crystal & case & method & remark & core-level Ti 2p3/2 binding-energy shift (relative to the substrate's own line) [eV] \\
\hline
clean C54-TiSi2(001) & surface Ti atom (bonded to 8 Si, and to 2 C of the adsorbate; level with the adsorbate-free surface's top heavy atom) beside intact adsorbed thiophene, 0.64 nm⁻² coverage & RPBE ΔSCF on r²SCAN+rVV10 geometries & its lab check passed, but had no case like this; the thin slab distorts; the surface is metastable, as it has a lower form & 0.41 \\